First-principles data

crystal & system & method & length of the Pt–O bond to the ligand's alcohol group [Å] & bond length d(Pt–N) to the amine donor [Å] & shortest distance from Pt to a coordinated hydroxide oxygen [Å] & maximum Pt–OH bond distance [Å] & r(Pt–O$_{water}$) [Å] \\
\hline
[Pt(C$_2$H$_6$NO)(OH)$_3$(H$_2$O)] in water & octahedral, singlet, ligand bound by 1 alcohol O and 1 amine N; ligand, in any protonation state: ethanolamine & B3LYP-D4/C-PCM with no outer waters & 1.973 & 2.074 & 2.002 & 2.020 & 2.114 \\